| crystal | symmetry | functional | result |
|---|---|---|---|
| LaSnBi | Cmcm | r²SCAN+rVV10 | CIELAB lightness L* 74; CIELAB a* 3; CIELAB b* -1; C* 3 |
| C<sub>17</sub>H<sub>9</sub>F<sub>4</sub>N | P-1 | r²SCAN+rVV10 shifted to the HSE06 gap | long-wavelength limit of the optical refractive index n<sub>∞</sub> 1.85; optical permittivity ε<sub>opt</sub> 3.43; index of refraction at 589 nm 1.93; optical anisotropy Δn in the long-wavelength limit 0.529; refractive-index anisotropy at 589 nm 0.640; Abbe no. 14 |